First-principles data

In-Ga-Zn oxide (amorphous, 1:3:6 metal atomic ratio), O atom (of a hydroxyl; neighbours Ga at 1.89 Å (which has 4 O), Zn at 2.06 Å (4 O); H at 0.965 Å; 0.97 Å from the defect) at interstitial H (charge +1; as a hydroxyl; nearest metals Ga at 2.4 Å, Zn at 2.6 Å, Zn at 2.7 Å, Zn at 2.8 Å and Ga at 3.2 Å); LAK ΔSCF on r2SCAN geometries (remark: a learned potential made the glass; without the cell's charged background, about 0.2 eV higher per unit of positive charge); core-level O 1s binding-energy shift (relative to its element's mean in the defect-free film): 1.94 eV
clean Ir(111), O atom (bonded to C, and to Ir of the surface) of intact adsorbed HCOOH, adsorbed at a surface density of 0.98 × 10¹⁴ per cm²; RPBE ΔSCF on r2SCAN+rVV10 geometries (remark: not checked against measurements); core-level O 1s binding-energy shift (relative to O bonded to C in gaseous HCOOH, after adding the adsorbate-free surface's work function): -1.28 eV
amorphous HfO2 on amorphous In3GaZn2O8, O atom (bonded to 1 Ga at 1.90 Å, 1 Hf at 2.11 Å and 2 In at 2.22 to 2.29 Å; 2.4 Å from the defect's centre; 1.2 Å into the amorphous In3GaZn2O8 from the interface) at an O vacancy (charge 0; 1.6 Å into the amorphous In3GaZn2O8 from the interface) in a stack; HSE06 ΔSCF (remark: atoms' shifts narrowly missed their lab check; one small model of the interface); core-level O 1s binding-energy shift (relative to the mean line inside the amorphous In3GaZn2O8 without the defect): 0.28 eV
bixbyite In2O3 (space group No. 206), point defect Li_In, charge 0, on the In site with 6 O at 2.13 to 2.23 Å, atom: O with 1 O at 1.51 Å, 1 Li at 2.10 Å and 2 In at 2.32 to 2.36 Å, 2.1 Å from the defect; PBEsol ΔSCF on r2SCAN geometries (remark: such values missed their lab check); core-level O 1s binding-energy shift (relative to the perfect crystal): 1.67 eV